Computed values

## pristine anatase TiO2(101), surface Ti atom (bonded to 5 O; 4.5 Å below the adsorbate-free surface's top heavy atom) beside reacted XeF2 (split into Xe (with no bond to the surface) and 2 × F (on Ti)), adsorption density 0.86 nm⁻²
HSE06 ΔSCF on r²SCAN+rVV10 geometries results
remark: its lab check passed, but had no case like this; its calibration, in a metal, may not carry over; other products may be lower; less sure for a transition metal in a compound
Ti 2p3/2 binding energy (referenced to the vacuum level of the adsorbate-free surface, calibrated to one measured line): 463.51 eV